Calculated properties

rev-vdW-DF2 predicts that Al diffusion in bulk Cu (remark: the same calculation in r2SCAN missed its lab check) has an activation energy for diffusion (including any defect formation energy) of 1.77 eV.
DFT (r2SCAN) predicts that intragranular diffusion of Pd in bulk Ir (remark: this method missed its lab check) has an activation energy for diffusion (including any defect formation energy) of 4.17 eV.